First-principles data

[PET-OMAD-S (machine-learned potential)] BaLuP2O8 (P-3m1), -1% biaxial strain in the (0001) plane: energy difference ΔE with respect to the unstrained lattice = 1.221 meV per atom, ⟨σ∥⟩ (tension positive) = -1.282 GPa
[PET-OMat-S (machine-learned potential)] ZrO2 (zirconium dioxide) (P42/nmc), sheared by +0.75% between the [001] and [110] axes: energy difference ΔE with respect to the unstrained lattice = 0.048 meV per atom, τ = 0.155 GPa
[r2SCAN] Hf2Zr3N4 (P-3m1), biaxially strained by +1.5% in the (0001) plane (remark: doubtful): energy difference ΔE with respect to the unstrained lattice = 7.629 meV per atom
[MACE-MPA-0 (machine-learned potential)] BaMgF4 (Cmcm), +2% uniaxial strain along [010]: energy difference ΔE with respect to the unstrained lattice = 0.975 meV per atom, uniaxial normal stress (compression negative) = 1.027 GPa